Computed values

Calculations on ordered TiAuAl0.75In0.25 (space group Imm2, no. 44) with HSE yield a calculated band gap Eg of 0.00 eV.